Computed values

ordered Ge0.5Si0.5S2 (space group I-4), S(Ge) center / r2SCAN with HSE06 band edges / zero-phonon line energy E_ZPL for capture of a hole by the defect with charge -1 2.21 eV / lattice relaxation energy for hole capture by the -1 charge state 0.81 eV / mean phonon energy of the q → q + 1 hole-capture transition with q = -1 24 meV / lower limit on the Huang–Rhys factor for hole capture by a center of charge -1 33.3 / classical hole capture barrier from the configuration coordinate diagram (initial charge -1) 0.61 eV / PL peak position for radiative hole capture by the -1 charge state 1.40 eV
In2BaSe4 (space group Fddd), In(i) center / r2SCAN+rVV10 with HSE06 band edges (remark: further charges may be stable) / ZPL energy for electron capture by the +3 charge state 2.35 eV / lattice relaxation energy for electron capture by the +3 charge state 1.07 eV / average phonon energy ⟨ħω⟩ for electron trapping at a defect of charge +3 14 meV / lower limit on the Huang–Rhys factor for electron capture by a center of charge +3 75.8 / classical NMP barrier (e⁻ capture, initial charge state +3) 0.38 eV / PL peak position for radiative electron capture by the +3 charge state 1.28 eV
ordered In0.5Al0.5N (space group Pmc2_1), V(In) center / r2SCAN with HSE06 band edges / zero-phonon line energy E_ZPL for capture of a hole by the defect with charge -1 1.44 eV / lattice relaxation energy for hole capture by the -1 charge state 0.35 eV / mean phonon energy of the q → q + 1 hole-capture transition with q = -1 57 meV / lower limit on the Huang–Rhys factor for hole capture by a center of charge -1 6.1 / classical hole capture barrier from the configuration coordinate diagram (initial charge -1) 0.87 eV / PL peak position for radiative hole capture by the -1 charge state 1.10 eV
YAB (YAB) (space group R32), Eu(Y) center / r2SCAN with HSE06 band edges / zero-phonon line energy E_ZPL for capture of a hole by the defect with charge -1 3.94 eV / lattice relaxation energy for hole capture by the -1 charge state 0.88 eV / mean phonon energy of the q → q + 1 hole-capture transition with q = -1 84 meV / lower limit on the Huang–Rhys factor for hole capture by a center of charge -1 10.4 / classical hole capture barrier from the configuration coordinate diagram (initial charge -1) 2.66 eV / PL peak position for radiative hole capture by the -1 charge state 3.06 eV